Simulation summary

Compound & Space group & Method & Result \\
\hline
CaVGe3 & P6_3/mmc & r²SCAN & Ca 3d partial density of states at the Fermi level per eV per Ca atom 0.10; V 3d partial density of states at the Fermi level per eV per V atom 1.16; Ge 4s partial density of states at the Fermi level per eV per Ge atom 0.020; Ge 4p partial density of states at the Fermi level per eV per Ge atom 0.16 \\
ThSe2 & Pnma & HSE06 & calculated min. direct gap 1.23 eV; calculated SOC-corrected band gap 1.03 eV; calculated SOC-corrected minimum direct gap 1.03 eV \\
Ca2YBiO6 & R3 & HSE06 & calculated min. direct gap 3.96 eV; calculated SOC-corrected band gap 3.84 eV; calculated SOC-corrected minimum direct gap 3.98 eV \\
Ba8AsP3Cl4 & R-3m & r²SCAN+rVV10 shifted to the HSE06 gap & calculated E_onset − Eg 0.03 eV; E_onset (direct absorption, α = 10/μm) 2.49 eV; coefficient of direct absorption for 589 nm light 7.2 per μm; η_max of an ideal 0.5 μm thick solar cell (direct transitions only) 26.7 % \\
TiFeRhPt & I-4m2 & r²SCAN & bulk modulus B 212 GPa \\
CaAu2Ga2 & I4/mmm & r²SCAN & Vzz(Ca) -0.60 ×10²¹ V/m²; asymmetry parameter η of the Ca EFG tensor 0.00; Ca NQCC (absolute value) 0.593 MHz; maximum calcium nuclear quadrupole resonance (NQR) frequency 0.127 MHz \\
KMo3Te3 & P6_3/m & r²SCAN+rVV10 & E_form -0.57 eV per atom \\
ZrAu4In & Cmmm & r²SCAN & Zr 4d partial density of states at the Fermi level per eV per Zr atom 0.45; Au 5d partial density of states at the Fermi level per eV per Au atom 0.041; In 5s partial density of states at the Fermi level per eV per In atom 0.061; In 5p partial density of states at the Fermi level per eV per In atom 0.10 \\